[transition-state theory on HSE06-D3(BJ)//r2SCAN+rVV10 with a ωB97M-V cluster correction] α-cristobalite SiO2(101) with 4.9 single silanols per nm², reaction O-Al(iBu)2* + H2O → O-Al(iBu)(OH)* + isobutane (co-reactant's ligand exchange; following O-H* + Al(iBu)3 → O-Al(iBu)2* + isobutane; the grafted Al is bonded to one O and one OH of the surface), 1.63 nm² cell (remark: r2SCAN+rVV10 missed its lab check on barriers): log_10 r for barrier crossing from the gas phase (r in s⁻¹ per unoccupied site, p = 1 Torr, T = 200 °C) = 2.5, log_10 r for barrier crossing from the gas phase (r in s⁻¹ per unoccupied site, p = 1 Torr, T = 300 °C) = 2.4, log_10 r for barrier crossing from the gas phase (r in s⁻¹ per unoccupied site, p = 1 Torr, T = 400 °C) = 2.2, common logarithm of the rate coefficient in s⁻¹ for reaction from the adsorbed state at T = 100 °C = 2.6, common logarithm of the rate coefficient in s⁻¹ for reaction from the adsorbed state at T = 200 °C = 4.7, common logarithm of the rate coefficient in s⁻¹ for reaction from the adsorbed state at T = 300 °C = 6.0